{"formula": "interstitial-type O defect near the boundary of non-crystalline HfO2 on non-crystalline In2O3", "case": "1.7 Å into the amorphous HfO2 from interface 2, bonded to 2 In + 1 O at charge +2, bonded to 2 Hf + 1 In at charge -2", "xc": "DFT (r2SCAN)", "remark": "one site in one model; includes a wider rearrangement of the stack; the defect moves or rebonds away from this site; not converged with the cell's size; the same calculation in HSE06 missed its lab check", "thermodynamic transition level ε(0/-2) relative to the valence band maximum of amorphous In2O3 [eV]": 0.91}